Computed values

Within DFT-HSE06, ordered ZnS0.5Se0.5(11-20) surface (R3m) (d_slab = 7.8 Å) is found to have a computed lowest direct bandgap of 3.347 eV.

Within DFT-PBEsol, the (10-10) surface of alpha-NiS (P63/mmc) (5.9 Å film) is found to have a mean density of states in a window of roughly ±0.2 eV centred on E_F of 0.596 states/eV per atom.

Within DFT-r2SCAN, ordered Ga0.2Al0.8As0.8P0.2 (I-4) (remark: doubtful: it includes the strain energy of another functional's geometry) is found to have a mixing energy relative to GaAl4As5 and GaAl4P5 in the I-4 structure of -0.515 meV atom⁻¹.

cubic Ag2O(111) surface (d_slab = 13.6 Å) was studied in PBE+D3(BJ), where its ionization potential equals 4.9 eV.

A neutral Te vacancy (next to 3 Bi and 3 Ge) in a sheet of GeBiSbTe4 (28-atom cell) was studied in PBE0@PBE (remark: doubtful: the step to a band edge, which was taken from another method's bands, may not hold here), where its computed maximum gap around the Fermi energy equals 1.052 eV and its computed E_LUMO − E_HOMO equals 1.052 eV.

B3N2P (P3m1) was studied in PET-OMat-S (machine-learned potential), where its C44 equals 201.2 GPa, its Poisson's ratio (Voigt–Reuss–Hill average) equals 0.191, its Vickers hardness predicted by an empirical model equals 29.32 GPa, its speed of sound (longitudinal, polycrystalline) equals 12.45 km s⁻¹, its isotropic aggregate V_S equals 7.700 km s⁻¹ and its θ_D from elastic constants equals 1279 K.

Within PBE+D3, the (11-20) surface of InGaNAs (P3m1) (7.4 Å film) is found to have an EA of 4.4 eV.

Within DFT-PBE, ordered Sn0.75Ge0.25(11-20) surface (P3m1) (hydrogen-terminated film, 9.1 Å thick) is found to have a γ (relative to bulk and molecular H2) of 0.397 J/m2.